DFT results

Crystal, Space group, Functional, K_0 [GPa]
InGaAl6Sb8, Cm, PET-OMAD-S (machine-learned potential), 51
Ag2PbMnCl6, R-3, HISS, 34
ZrMnZn2Cu2, Imm2, r²SCAN, 124
half-Heusler HfRhAs, F-43m, PET-MAD-S 1.6 (machine-learned potential), 149